DFT results

adsorbed AlClF2 on Al/Ir-terminated IrAl(110) by rev-vdW-DF2 -> zero-point energy change on adsorption 0.02 eV, net Bader charge on the adsorbate -0.33 e, work function change on adsorption (one adsorbate per 1.02 nm²) 0.58 eV, highest harmonic wavenumber of the adsorbate 583 cm-1
interstitial H in amorphous Ga-Zn oxide (Ga:Zn = 1:5), 150-atom sample no. 7 by HISS (remark: a learned potential made the glass; not checked against measurements) -> transition level below conduction band (+1/-1, between each charge's most stable site, counting only the hydride at -1) -0.26 eV, transition level below conduction band (+1/-1, between each charge's most stable site) -0.22 eV
bare W(110), CF3C2H4SH adsorbed, 1.13 nm² cell, gas at 10 Pa by transition-state theory on rev-vdW-DF2//r2SCAN+rVV10 (remark: this method missed its lab check on desorption) -> log10 of the equilibrium fractional coverage by the intact molecule, ignoring reactions (250 °C) 0.0
(001)-oriented polar orthorhombic Hf0.5Zr0.5O2 (space group Pca2_1) between short-circuited (110)-oriented platinum electrodes, 8 cation layers, ordered cation arrangement, fcc platinum pseudomorphic to the film, single ferroelectric domain, abrupt junctions, P relative to centrosymmetric cubic fluorite by RPBE on r2SCAN+rVV10 geometries (remark: the same calculation in HSE06 missed its lab check; the electrode is strained by up to 5.7%; an electrode reconstructed) -> electron barrier (interface that the polarization points away from) 2.35 eV, electron barrier (interface that the polarization points toward) 2.81 eV, hole barrier (interface that the polarization points away from) 1.81 eV, hole barrier (interface that the polarization points toward) 1.35 eV
the reaction SiICH2CHCH2* → CH2CHCH2* + SiI* on Si-terminated PtSi(011) (axes b < a < c) by harmonic transition-state theory on optB88-vdW//rev-vdW-DF2 (remark: the same calculation in rev-vdW-DF2 missed its lab check on barriers) -> log10 of the forward rate constant in s⁻¹ (200 °C) 7.9, log10 of the forward rate constant in s⁻¹ (300 °C) 9.0, log10 of the forward rate constant in s⁻¹ (400 °C) 9.8, log10 of the backward rate constant in s⁻¹ (300 °C, per site at unit coverages) 11.0
silicon (100)-(2×1) with a single hydrogen on each dimer atom, etch step (*O)2(*SiH)SiH + F2(g) → (*O)2SiHF + *SiHF (F2 breaking the Si-Si dimer bond; O inserted in two of its back bonds), lateral cell area of 1.18 nm² by RPBE//r2SCAN+rVV10 (remark: not checked against measurements) -> reaction energy (from the separated reactants to the product) -7.76 eV, reaction energy (from the separated reactants to the product, at the best site found) -7.82 eV
amorphous Si3N4 with one added Rh atom, cell average, taking the minimum-energy configuration from each cell by r2SCAN meta-GGA (remark: not checked against measurements; a learned potential made the glass; the guest binds to a flaw of the glass in some cells) -> transition level above valence band (+2/+1) 0.11 eV, transition level above valence band (+1/0) 1.28 eV, transition level above valence band (0/-1) 1.52 eV
amorphous MoO3, OH coverage 4.1 nm⁻² (native MoOx model), reaction O-H* + MoO2Br2 → O-MoO2Br* + HBr, lateral cell area: 1.46 nm² by rev-vdW-DF2//r2SCAN+rVV10 (remark: r2SCAN+rVV10 missed its lab check on barriers; from a constrained structure, not a true saddle; one patch of a glass that a learned potential made) -> activation barrier (from the adsorbed state) 0.95 eV, transition-state energy (relative to the separated reactants) 0.15 eV
gas-phase dissociation EtCOMe⁺ → CH3CH2CO⁺ + CH3, parent molecule: 2-butanone by ωB97M-V//ωB97X-D3(BJ) (remark: not checked against measurements) -> dissociation energy at 0 K 0.93 eV
gas-phase reaction PdCl2(cod) → PdCl(cod) + Cl, cod: 1,5-cyclooctadiene by a collision-limit estimate on PBE0-D3(BJ) (remark: not checked against measurements) -> log10 of an upper bound on the high-pressure rate constant in s⁻¹ (200 °C) -13.7, log10 of an upper bound on the high-pressure rate constant in s⁻¹ (300 °C) -8.2, log10 of an upper bound on the high-pressure rate constant in s⁻¹ (400 °C) -4.3
electron attachment to an isolated (SiH3)2O molecule with dissociation into neutral SiH3 and the SiH3O⁻ anion by PBE0-D3(BJ)//ωB97X-D3(BJ) (remark: not checked against measurements) -> thermochemical threshold energy at 0 K 2.15 eV
intermediate 2 of the aqueous Ga(OH)2(H2O)-PH2 + HF reaction (Ga-P bond breaking, cluster model of GaP), 6 further explicit waters, etchant at 1 mol/L, a path on which the metal first binds the new group; at this point: with the bond whole and a new group other than water on the metal by ωB97M-V/SMD//B3LYP-D4 -> Ga-P Wiberg bond order (bond to the leaving group) 0.43, intrinsic atomic orbital charge on the central Ga 1.25 e, intrinsic atomic orbital charge on the leaving P 0.22 e, Ga-F Wiberg bond order (new bond) 0.45
orthorhombic Al4OSi6Sr10 in No. 71, r2SCAN-relaxed structure, a < b < c by HSE06 hybrid DFT -> ballistic conductance per area (across the (111) plane) 0.115 ×10¹⁵ S/m²
alpha-Si3N4 in P31c, Mn on Si's site, on the 6c site with 4 N neighbours at a mean 1.74 Å by r2SCAN with HSE06 band edges (remark: a further charge may be stable; this method missed its lab check) -> highest stable charge 1 e, lowest stable charge -2 e
*Al(N(CH3)2)2 + *RhF6 → *Al(N(CH3)2)2F + *RhF5 step over the Al–Rh-terminated RhAl (110) facet by harmonic transition-state theory on optB88-vdW//rev-vdW-DF2 (remark: the same calculation in rev-vdW-DF2 missed its lab check on barriers; the path may rise further; only an estimate, as no saddle converged; further bonds break past the saddle) -> log10 of the backward rate constant in s⁻¹ (300 °C, per site at unit coverages) -25.4
gaseous MoHF4, name: tetrafluorohydridomolybdenum by binary-encounter-Bethe (BEB) theory on Hartree-Fock orbitals with an ωB97M-V threshold (remark: not checked against measurements; Hartree-Fock's electronic state may differ from DFT's) -> electron-impact ionization rate coefficient (Maxwellian electrons, kT = 2 eV) 3.1e-17 m³/s, electron-impact ionization rate coefficient (Maxwellian electrons, kT = 3 eV) 3.6e-16 m³/s, electron-impact ionization rate coefficient (Maxwellian electrons, kT = 5 eV) 3.6e-15 m³/s, electron-impact ionization rate coefficient (Maxwellian electrons, kT = 10 eV) 2.9e-14 m³/s
α-AlF3 in R-3c, Mg on Al's site by DD-RSH-CAM (remark: a lower state may be missing; the host's gap may be too wide; this method missed its lab check) -> transition level above valence band (0/-1) 4.60 eV, transition level below conduction band (0/-1) 10.92 eV
amorphous In-Ga-Zn-O (In:Ga:Zn = 1:3:2), Ga atom (bonded to 5 O at 1.84 to 2.16 Å), undefected host, quenched structure no. 4 by LAK on r2SCAN geometries (remark: such values missed their lab check; a learned potential made the glass) -> quadrupole coupling C_Q of ⁷¹Ga 22.6 MHz
gaseous HiPr-fmd, name: N,N'-diisopropylformamidine by ωB97M-V//ωB97X-D3(BJ) -> change in the cation's energy on relaxing from the neutral's geometry -0.30 eV
the reaction CH2CH* → C2H2* + H* on Mo/Si-terminated tetragonal MoSi2(110) by r2SCAN+rVV10//rev-vdW-DF2 (remark: the same calculation in rev-vdW-DF2 missed its lab check) -> activation barrier from the adsorbed reactant 0.23 eV
bare Mo(110) slab, tricarbonyl(cycloheptatriene)molybdenum adsorbed on a full inhibitor layer of pyridine (bound by pyridine → C5H4N* + ½ H2; 4.6 per nm²), lateral cell area: 1.54 nm² by transition-state theory on r2SCAN+rVV10 (remark: not checked against measurements; with estimated vibrations) -> Arrhenius activation energy of molecular desorption (250 °C) 0.52 eV, log10 of the prefactor of molecular desorption in s⁻¹ (250 °C) 17.9, log10 of the rate constant of molecular desorption in s⁻¹ (150 °C) 11.7, log10 of the rate constant of molecular desorption in s⁻¹ (250 °C) 12.9
ligand-exchange reaction CpNi(allyl) + Si2H6 → CpNiH + CH2CHCH2SiH2SiH3 in the gas phase by transition-state theory with Eckart tunneling on PBE0-D3(BJ)//ωB97X-D3(BJ) (remark: not checked against measurements; part of the path wasn't followed, so the barrier may be higher; needs a change of spin, so may be far slower) -> log10 of the rate constant in cm³ molecule⁻¹ s⁻¹ (100 °C, singlet path, high-pressure limit) -27.0, log10 of the rate constant in cm³ molecule⁻¹ s⁻¹ (200 °C, singlet path, high-pressure limit) -24.3, log10 of the rate constant in cm³ molecule⁻¹ s⁻¹ (300 °C, singlet path, high-pressure limit) -22.5, log10 of the rate constant in cm³ molecule⁻¹ s⁻¹ (400 °C, singlet path, high-pressure limit) -21.3
amorphous Al2O3 with 7.2 OH per nm², (1,3-cyclohexadiene)(p-cymene)ruthenium adsorbed, 1.11 nm² cell by optB88-vdW//r2SCAN+rVV10 (remark: not checked against measurements; includes a surface proton's move; one patch of a glass that a learned potential made; the slab has a lower form) -> molecular adsorption energy (negative if bound) -1.49 eV
alpha-quartz O2Si, defect pair of B on the Si site and S on the O site, charge 0, C1 symmetry, local vibrational mode: the 2nd highest of 4 by PBEsol at r2SCAN's lattice (remark: its lab check passed, but had no case like this) -> harmonic wavenumber 1221 cm-1
a-InGaZnO4 model prepared by cooling at 270 K/ps, O atom (bonded to 3 In and 1 Ga at 1.90 to 2.56 Å), undefected host, quenched structure no. 2 by r2SCAN with semicore states (remark: such values missed their lab check; a learned potential made the glass) -> quadrupole coupling C_Q of ¹⁷O 3.60 MHz
β-Ga2O3:Br (C2/m) with [Br] = 3.2×10²¹ cm⁻³ (5.56% of the O sites), periodic array of neutral dopants, site beside 3 Ga (1 of them tetrahedral), at the undoped r2SCAN lattice, no spin-orbit coupling by LAK on r2SCAN geometries (remark: the same calculation in HSE06 missed its lab check; forms that distort the whole host were lower) -> rise of the absorption edge (undoped host with as many electrons in rigid bands) 1.893 eV, optical effective mass (undoped host with as many electrons in rigid bands) 0.587 m_e, unscreened plasma energy (undoped host with as many electrons in rigid bands) 2.73 eV
Mo–Xe pair (neutral atoms, isolated), lowest state found, E(AB) − E(A) − E(B) by scalar-relativistic MP2 (remark: not checked against measurements) -> interaction energy (0.8 Å apart) 651.8 eV, interaction energy (0.9 Å apart) 418.5 eV, interaction energy (1 Å apart) 277.9 eV, interaction energy (1.1 Å apart) 186.9 eV, interaction energy (1.2 Å apart) 126.4 eV, interaction energy (1.3 Å apart) 86.83 eV
Cl-covered monoclinic HfO2(-111), 9.2 Cl atoms/nm², reaction Hf* + 4 Cl* + 3 CH3OH(g) → Hf vacancy + HfCl(OCH3)3(g) + 3 HCl(g) at a top Hf atom (originally bonded to 4 O and 3 Cl), lateral cell area of 1.31 nm² by rev-vdW-DF2//r2SCAN+rVV10 (remark: r2SCAN+rVV10 missed its lab check on which materials etch; includes the strain of a crowded layer; may include a rearrangement of the surface) -> overall reaction energy per atom removed 1.27 eV
polar orthorhombic (Pca21) Hf0.25Zr0.75O2 with uncompensated vacancies on 6.25% of the O sites, stress-free, one quasi-random Zr24Hf8O60 cell, single domain, axis 1 the long one and 3 along the polarization as counted from fluorite by r2SCAN+rVV10 (remark: not checked against measurements) -> piezoelectric constant d33 -5.5 pm/V, piezoelectric constant d31 -1.0 pm/V, piezoelectric constant d32 -2.6 pm/V, piezoelectric constant d15 -2.3 pm/V, piezoelectric constant d24 7.3 pm/V, piezoelectric constant d33,f of a clamped film (along c) -6.80 pm/V
gas-phase reaction [Cu(iPr-amd)]2 → 2 Cu(iPr-amd), iPr-amd: N,N'-diisopropylacetamidinato by ωB97M(2)//PBE0-D3(BJ) (remark: not checked against measurements; the functionals disagree widely) -> dissociation enthalpy at 298 K 442.2 kJ/mol
F at the Ir(111)‖3C-SiC(111) coincidence interface, SiC being Si-terminated, solute replacing Ir, d = 0.2 Å from the interface plane, solute density 1/0.77 nm⁻², coincidence cell 4:3, twist 30°, ε(SiC) = 1.9%, 1.9% by r2SCAN meta-GGA (remark: not checked against measurements; an idealized interface, with no sites tried inside the SiC) -> segregation energy from a substitutional site in bulk Ir (negative if bound) -2.62 eV
gas-phase dissociative electron attachment e⁻ + ZnMe(SiH3) → ZnMe + SiH3⁻ by CCSD(T)//ωB97X-D3(BJ) (remark: not checked against measurements) -> thermochemical threshold energy at 0 K 1.65 eV